DFT results

Q: What does DFT (PBE) give for zinc on the boron site in w-BN (1 in 24)?
A: The lattice constant a is 2.582 Å, the lattice constant c is 4.272 Å, the mean distance from the doped site to its 4 nearest neighbours is 1.843 Å and the change in volume per atom is 3.446 %.